DFT results

r2SCAN+U predicts that the neutral point defect Vac<sub>O</sub> in Sn<sub>8</sub>W<sub>8</sub>O<sub>33</sub> [P1] (O-rich regime) has a formation energy of 1.1 eV.
r²SCAN gives the neutral point defect Vac<sub>Co</sub> in Y<sub>2</sub>CoOs<sub>3</sub>Si<sub>4</sub> [P4<sub>2</sub>/nnm] (Co-rich regime) a formation energy of 1.8 eV.
r2SCAN+rVV10 predicts that the neutral point defect Vac<sub>Hg</sub> in BaHgSe<sub>2</sub> [Pca2<sub>1</sub>] (Hg-rich regime) has a formation energy of 1.8 eV.
r²SCAN gives the neutral point defect Vac<sub>Ga</sub> in ZnInGaSnN<sub>4</sub> [P-42<sub>1</sub>m] (Ga-rich regime) a formation energy of 6.7 eV.
r2SCAN+U predicts that the neutral point defect Vac<sub>Mo</sub> in LiMoO<sub>2</sub> [Fd-3m] (Mo-rich regime) has a formation energy of 1.8 eV.
r²SCAN predicts that the neutral point defect Va<sub>O</sub> in TlSr<sub>2</sub>ScV<sub>2</sub>O<sub>10</sub> [P-1] (O-rich regime) has a formation energy of 1.9 eV.
r²SCAN gives the neutral point defect Vac<sub>Cd</sub> in Mg<sub>12</sub>Cd<sub>4</sub>Se<sub>15</sub> [I-43m] (Cd-rich regime) a formation energy of 1.6 eV.
r²SCAN gives neutral V_O in tetragonal ZrSm2PbO7 [P4122, #91] (O-rich) a formation energy of 2.2 eV.
r²SCAN predicts that a neutral Ga vacancy in Zr2GaN [P63/mmc] (Ga-rich) has a formation energy of 2.8 eV.
r²SCAN predicts that the neutral point defect Vac<sub>C</sub> in ScNb<sub>3</sub>C<sub>3</sub> [I4<sub>1</sub>32] (C-rich regime) has a formation energy of 2.2 eV.
r²SCAN predicts that the neutral point defect Vac<sub>Ag</sub> in Cs<sub>5</sub>AgP<sub>2</sub> [P6<sub>3</sub>/mmc] (Ag-rich regime) has a formation energy of 1.5 eV.
r²SCAN predicts that the neutral point defect Va<sub>V</sub> in BaV<sub>8</sub>O<sub>21</sub> [P-1] (V-rich regime) has a formation energy of 10.8 eV.